Calculated properties

crystal  symmetry  case  functional  remark  net magnetic moment μ [Bohr magnetons per atom]
HoNi2Ge2  No. 139  -  PBEsol  not the ground state  0.73
Ir2BiO6  No. 162  (11-20)-oriented surface, 10.6 Å film  HISS  not the ground state  0.33
MnSbO4  No. 13  -  HISS  -  0.67
Ca2CuAgCoO2S2  No. 119  -  r2SCAN  -  0.27
Ni2AuCu  No. 99  -  HSE06  doubtful: the run may have ended in a false, metastable or unconverged electronic or spin state  0.43
Mn6Ge2P  No. 189  -  HSE06  -  2.16
CrRh2  -  (10-10) slab, about 12 Å thick  PBEsol  -  0.24
Co2Ni7  -  (11-20) film, about 8 Å thick ({211} on the underlying cubic axes), with Fe for the outermost Ni  r2SCAN  -  1.38